Compound  Case  Method  Remark  Result
SiO2(101) (α-cristobalite, OSiMe3: 2.4 nm⁻², OH: 2.4 nm⁻²)  C atom (in C5H5F3O2; bonded to 2 C and O) of reacted trifluoroacetylacetone (enol) (turned into C6H8F3O2 (with CH3 from the slab, on Si)), adsorbed at an areal density of 0.61/nm²  PBEsol ΔSCF on r²SCAN+rVV10 geometries  not checked against measurements; one of several forms of this termination; other products may be lower  core-level C 1s binding-energy shift (relative to C bonded to O and 2 C in gaseous Htfac, 1.31, 1.38 and 1.48 Å from its heavy neighbours) -2.29 eV
O/TiN(111) (1 ML in bulk-continuation N sites, 1/3 of the O present as OH)  C atom (in C12H35HfN4; bonded to 3 H and C; one of 4 alike) of reacted Hf(NEtMe)4 (turned into C12H35HfN4 (with H3 from the slab, on O)), adsorbed at an areal density of 0.62/nm²  PBEsol ΔSCF on r²SCAN+rVV10 geometries  not checked against measurements; an idealized termination; other products may be lower; the hole is probably overscreened in this small cell  core-level C 1s binding-energy shift (relative to C bonded to 3 H and C in gaseous Hf(NEtMe)4, after adding the adsorbate-free surface's work function) -0.27 eV
bare Ta(110)  C atom (in CH3Ga; bonded to 3 H and Ga) of reacted GaMe3 (split into CH3Ga (on Ta) and 2 × CH3 (on Ta)), coverage 0.81 per nm²  RPBE ΔSCF on r²SCAN+rVV10 geometries  not checked against measurements; other products may be lower; a charge-transfer final state, so the main line may lie higher  C 1s CLS (ref.: C bonded to 3 H and Ga in GaMe3 gas, WF of adsorbate-free surface added) -1.11 eV
β-Si3N4(0001) surface with 6.0 NH2 and 6.0 NH groups per nm²  C atom (in a molecule with no bond to the surface; bonded to 3 H and N; one of 8 alike) of intact adsorbed Ti(NMe2)4, adsorbed at an areal density of 0.67/nm²  r²SCAN ΔSCF on r²SCAN+rVV10 geometries  not checked against measurements  core-level C 1s binding-energy shift relative to C bonded to 3 H and N in gaseous Ti(NMe2)4, a mean over 8 such atoms -0.92 eV; initial-state part of the C 1s shift (relative to C bonded to 3 H and N in gaseous Ti(NMe2)4, a mean over 8 such atoms) 0.00 eV; final-state (screening) part of the C 1s shift (relative to C bonded to 3 H and N in gaseous Ti(NMe2)4, a mean over 8 such atoms) -0.92 eV
a-Al2O3 functionalized with OH at 7.2 groups/nm²  C atom (bonded to H and 2 C; one of 5 alike) of intact adsorbed SiPh(OMe)3, adsorbed at an areal density of 0.45/nm²  HSE06 ΔSCF on r²SCAN+rVV10 geometries  not checked against measurements; one small patch, and a learned potential made the glass; the surface is metastable, as it has a lower form  core-level C 1s binding-energy shift (relative to C bonded to H and 2 C in gaseous SiPh(OMe)3, a mean over 5 such atoms) 0.07 eV
hydroxylated hexagonal La2O3(0001) (10.0 OH/nm²)  C atom (in C2H3O2; bonded to 2 O and C) of the adsorbed product of the step OH* + AcOH → OAc* + H2O, adsorbed at an areal density of 0.83/nm²  r²SCAN ΔSCF on r²SCAN+rVV10 geometries  not checked against measurements; one of several forms of this termination; the surface is metastable, as it has a lower form; the product may have lower forms; a little less sure, as it converged slowly  BE(C 1s) − BE(C 1s, C bonded to 2 O and C in AcOH gas) -2.68 eV; final-state contribution to the C 1s core-level shift relative to C bonded to 2 O and C in gas-phase AcOH -1.89 eV
clean NiSi(010) slab (Miller indices referred to the Pnma cell with b shortest)  C atom (bonded to H, 2 C and Ru, and to Ni of the surface) of intact adsorbed RuCp2, adsorbed at an areal density of 0.89/nm²  RPBE ΔSCF on r²SCAN+rVV10 geometries  not checked against measurements; the thin slab distorts; the surface is metastable, as it has a lower form; partly dissociated, with a bond stretched by over 18%  work-function-corrected C 1s BE shift (adsorbate-free surface Φ added) relative to C bonded to H, 2 C and Ru in gas-phase Ru(C5H5)2 -0.81 eV
hydroxylated anatase TiO2(001) at a terminal OH coverage of 4.7 nm⁻²  C atom (bonded to 2 N, and to Ti of the surface) of intact adsorbed 1,3-dimethylimidazol-2-ylidene, adsorbed at an areal density of 0.78/nm²  HSE06 ΔSCF on r²SCAN+rVV10 geometries  not checked against measurements; the real surface's full reconstruction is left out; at best metastable, as a reacted form is lower  core-level C 1s binding-energy shift relative to C bonded to 2 N in gaseous IMe 1.03 eV
clean m-ZrO2(-111)  C atom (bonded to 3 H and C; 2.3 Å above the adsorbate-free surface's top heavy atom) of intact adsorbed AlEt3, adsorbed at an areal density of 0.75/nm²  r²SCAN ΔSCF on r²SCAN+rVV10 geometries  not checked against measurements  C 1s core-level shift with respect to C bound to 3 H and one C in gas-phase triethylaluminum -1.14 eV; initial-state contribution to the C 1s core-level shift relative to C bonded to 3 H and C in gaseous AlEt3 0.01 eV; final-state relaxation contribution to the C 1s core-level binding-energy shift vs. gaseous AlEt3 (C bonded to 3 H and C) -1.15 eV
ZnO(0001) (wurtzite, hydroxylated, 5.6 bridging OH/nm²)  C atom (bonded to 3 H and Si; one of 2 alike) of intact adsorbed SiMe2(NMe2)2, adsorbed at an areal density of 0.92/nm²  PBEsol ΔSCF on r²SCAN+rVV10 geometries  not checked against measurements; the slab has an unscreened polarization field; a bond of the surface opens  C 1s core-level binding energy minus that of C bonded to 3 H and one Si in SiMe2(NMe2)2(g) -2.60 eV
nitrided SiO2 on the 4H-SiC{0001} faces  C atom (bonded to 3 Si at 1.80 to 1.82 Å; 1.9 Å from the defect's centre; 3.4 Å into the 4H-SiC from the interface at the C face (000-1) of 4H-SiC) at interstitial H (charge -1; 2.1 Å into the 4H-SiC from the interface at the C face (000-1) of 4H-SiC) in a stack  r²SCAN ΔSCF on HSE06 geometries  atoms' shifts narrowly missed their lab check; one small model of the interface  C 1s core-level shift relative to the same atom in the defect-free structure -2.00 eV
pristine GaAs(110)  C atom (bonded to 2 H, C and Al; one of 2 alike) of intact adsorbed AlEt3, adsorbed at an areal density of 0.74/nm²  HSE06 ΔSCF on r²SCAN+rVV10 geometries  not checked against measurements; partly dissociated, with a bond stretched by over 18%  C 1s BE shift from C bound to 2 H, C and Al in gas-phase TEAl -0.85 eV
a-InGaZnO4 functionalized with OH at 6.9 groups/nm²  C atom (in C7H12NOZr; bonded to 3 H and N; one of 2 alike) of the adsorbed product of the step O-Zr(C5H5)(NMe2)2* + H2O → O-Zr(C5H5)(NMe2)(OH)* + HNMe2 (earlier: ZrCp(NMe2)3 binds at O-H and loses NMe2 as HNMe2), adsorbed at an areal density of 0.86/nm²  HSE06 ΔSCF on r²SCAN+rVV10 geometries  not checked against measurements; one small patch, and a learned potential made the glass; the surface is metastable, as it has a lower form; the product may have lower forms  C 1s CLS w.r.t. C coordinated to 3 H and 1 N in the free CpZr(NMe2)3 molecule -0.44 eV
pristine W(110)  C atom (bonded to 3 H and Al) of intact adsorbed AlMe2Cl, adsorbed at an areal density of 0.88/nm²  r²SCAN ΔSCF on r²SCAN+rVV10 geometries  not checked against measurements; at best metastable, as a reacted form is lower  vacuum-referenced C 1s BE shift (adsorbate-free substrate's work function added) from the vapor-phase Me2AlCl value for C with bonds to 3 H and Al -1.89 eV; initial-state part of the C 1s shift (relative to C bonded to 3 H and Al in gaseous AlMe2Cl, after adding the adsorbate-free surface's work function) 0.19 eV; final-state (screening) part of the C 1s shift (relative to C bonded to 3 H and Al in gaseous AlMe2Cl, after adding the adsorbate-free surface's work function) -2.08 eV
clean m-HfO2(-111)  C atom (in C8H24N4Ta; bonded to 3 H and N; one of 8 alike) of the adsorbed product of the step Ta(NMe2)5 → Ta(NMe2)4* + NMe2*, adsorbed at an areal density of 0.76/nm²  HSE06 ΔSCF on r²SCAN+rVV10 geometries  not checked against measurements; the product may have lower forms  ΔBE(C 1s) referenced to C with 3 H neighbors and one N neighbor in gaseous Ta(NMe2)5 0.27 eV
bare Ru(0001)  C atom (bonded to H and 2 C) of intact adsorbed HfCp2Me2, coverage 0.99 per nm²  r²SCAN ΔSCF on r²SCAN+rVV10 geometries  not checked against measurements; partly dissociated, with a bond stretched by over 18%  core-level C 1s binding-energy shift (relative to C bonded to H, 2 C and Hf in gaseous HfCp2Me2, after adding the adsorbate-free surface's work function) -0.90 eV; initial-state part of the C 1s shift (relative to C bonded to H, 2 C and Hf in gaseous HfCp2Me2, after adding the adsorbate-free surface's work function) 1.88 eV; final-state (screening) part of the C 1s shift (relative to C bonded to H, 2 C and Hf in gaseous HfCp2Me2, after adding the adsorbate-free surface's work function) -2.78 eV